Calculated properties

| Formula | Symmetry | System | Functional | Remark | Result |
|---|---|---|---|---|---|
| clean W(110) | - | reaction Hf(NMe2)4 → C8H23HfN4* + H* (by C-H scission; Hf(NMe2)4 = tetrakis(dimethylamido)hafnium) at a full inhibitor layer of 1-hexyne (bound by BuCCH → C6H9* + ½ H2; 5.4 per nm²), less one molecule per cell,, 1.48 nm² supercell | optB88-vdW//r2SCAN+rVV10 | not checked against measurements | transition-state energy (relative to the separated reactants) 0.99 eV; activation barrier (from the adsorbed state) 1.74 eV; shift of the transition-state energy by the inhibitor (inhibited less uninhibited surface, each at its best site) 3.91 eV |
| amorphous oxide with a metal composition of In:Ga:Zn = 3:1:1 | - | Ga atom (neighbours O at 1.87, 1.90, 1.91 and 2.18 Å; H at 1.63 Å; nearest metal Zn at 2.98 Å; 1.63 Å from the defect) at an O vacancy holding one H (charge -1; as H on metal; the missing O was bonded to 3 In and 1 Ga; nearest metals Ga at 1.7 Å, In at 2.4 Å, In at 2.6 Å, In at 2.9 Å and In at 3.4 Å) | HSE06 ΔSCF on r2SCAN geometries | not checked against measurements; a learned potential made the glass; it may ionize in a larger cell; metals trap two of the electrons, and in HSE06 such forms are almost never as stable as charge +1; includes a lasting rearrangement of the glass; without the cell's charged background, about 0.2 eV higher per unit of positive charge | core-level Ga 2p binding-energy shift (relative to its element's mean in the defect-free film) -0.15 eV |
| bixbyite-phase In2O3(111) after hydroxylation, with 3.4 OH/nm² in bridging positions | - | surface O atom (bonded to In, and to Hf of the adsorbate; accepting an H bond from O; 0.7 Å above the adsorbate-free surface's top heavy atom) beside the adsorbed product of the step O-H* + Hf(NEtMe)4 → O-Hf(NEtMe)3* + HNEtMe, surface coverage 0.56 nm⁻² | r2SCAN+rVV10 | the product may have lower forms | bond length O-In 2.09 Å; bond length O-Hf (to the adsorbate) 1.91 Å; hydrogen-bond length from H to its acceptor (accepted from O) 1.84 Å |
| cubic CoSi | P213 | one C atom captured by the Si monovacancy, 7 Co around C, vacancy creation plus C insertion, diamond and elemental Si reservoirs | DFT (r2SCAN) | not checked against measurements | solution energy (without zero-point energy) 4.06 eV |
| amorphous InGaZnO4 | - | In atom (neighbours O at 1.99, 2.04, 2.06 and 2.14 Å; nearest metal Zn at 3.09 Å; 2.47 Å from the defect) at an O vacancy (charge +2; the missing O was bonded to 2 In and 1 Ga; nearest metals In at 2.3 Å, In at 2.5 Å, Ga at 3.0 Å, In at 3.2 Å and Ga at 3.4 Å) | LAK on r2SCAN geometries | such values missed their lab check, which had only other elements; a learned potential made the glass | quadrupole coupling C_Q of ¹¹⁵In 322 MHz; field-gradient asymmetry η 0.67 |
| amorphous In-Ga oxide (In:Ga = 1:1) | - | O atom (bonded to 3 In and 1 Ga; 3.70 Å from the defect) at interstitial H (charge +1; as a hydroxyl; nearest metals Ga at 2.4 Å, Ga at 2.5 Å, In at 2.5 Å, In at 2.6 Å and Ga at 3.1 Å) | DFT (r2SCAN) | such values missed their lab check; a learned potential made the glass | quadrupole coupling C_Q of ¹⁷O 1.93 MHz; field-gradient asymmetry η 0.64 |
| gaseous TiOF⁺ | - | singlet, cation of: fluorooxotitanium | ωB97X-D3(BJ) | - | zero-point energy 0.145 eV |
| amorphous oxide with a metal composition of In:Ga:Zn = 2:1:3 | - | O atom (bonded to 2 In and 1 Zn; 2.09 Å from the defect) at interstitial H (charge -1; as a hydroxyl; nearest metals Zn at 2.5 Å, Zn at 2.5 Å, Zn at 2.6 Å, In at 2.7 Å and In at 2.7 Å) | DFT (r2SCAN) | such values missed their lab check; a learned potential made the glass; metals trap two of the electrons, and in HSE06 such forms are almost never as stable as charge +1; includes a lasting rearrangement of the glass | quadrupole coupling C_Q of ¹⁷O -5.86 MHz; field-gradient asymmetry η 0.50 |
| Σ49 (853)[-111] symmetric tilt grain boundary in fcc Ir | - | - | r2SCAN + Landauer transport | this method missed its lab check; may not be converged | specific resistance 0.690 fΩ m²; mean electron reflection probability 58.0 %; Landauer conductance per area 0.8401 ×10¹⁵ S/m² |
| amorphous oxide with a metal composition of In:Ga:Zn = 3:1:2 | - | O atom (bonded to 2 In and 1 Zn; 2.80 Å from the defect) at interstitial H (charge -1; as a hydroxyl; nearest metals In at 2.4 Å, In at 2.5 Å, Ga at 2.6 Å, Zn at 2.7 Å and Zn at 2.8 Å) | HSE06 on r2SCAN geometries | such values missed their lab check; a learned potential made the glass; metals trap two of the electrons, and in HSE06 such forms are almost never as stable as charge +1 | quadrupole coupling C_Q of ¹⁷O 5.76 MHz |
| single Rh impurity in OSG (SiCOH) with a CH3/Si ratio of 1 | - | charge state -1, EF at midgap, averaged over the lowest-energy site of each cell | DFT (r2SCAN) | not checked against measurements; the glass is a bond-switching model | solution energy (against bulk Rh) 4.50 eV; solution energy (against a free Rh atom) -0.91 eV |
| gas-phase dissociation TaPhF4⁺ → TaPhF3⁺ + F | - | - | ωB97M-V//ωB97X-D3(BJ) | not checked against measurements | dissociation energy at 0 K 3.46 eV |
| reaction Ru(acac)2(CO)2* + O* → Ru(CH3C(O)CHC(CH2)O)(acac)(CO)2* + OH* on Ru(0001) | - | acac: acetylacetonate | RPBE//rev-vdW-DF2 | this method puts whole depositions too far uphill | reaction energy (each species adsorbed separately) -0.11 eV |
| polar orthorhombic (Pca21) HfO2 with In on 6.25% of the cation sites and Nb on 6.25% of the cation sites | - | stress-free, one quasi-random Hf28In2Nb2O64 cell, uniform polarization reversal through the tetragonal structure | r2SCAN+rVV10 | the tetragonal structure is distorted | mean travel of the anions relative to the cations 0.571 Å; effective charge of an anion over its travel -1.96 e |
| pair of neutral H and Hg atoms in vacuum | - | pair potential normalized to the Coulomb repulsion of the bare nuclei, lowest electronic state obtained | scalar-relativistic r2SCAN | not checked against measurements | screening function (0.7 Å apart) 0.0274; screening function (0.8 Å apart) 0.0185; screening function (0.9 Å apart) 0.0124; screening function (1 Å apart) 0.00806; screening function (1.1 Å apart) 0.00496; screening function (1.2 Å apart) 0.00278 |
| beta-Si3N4 | - | Ti at the Si position (Ti_Si), charge -2, spin 1, about Cs symmetry, nucleus: Si with 4 N at 1.64 to 1.77 Å, 2.97 Å from the atom with the most spin, mean of 2 alike | PBEsol on HSE06 geometries | the isotropic part lacks core polarization | isotropic ²⁹Si hyperfine coupling a -10.1 MHz; axial ²⁹Si hyperfine coupling b (A∥ = a + 2b) -1.19 MHz |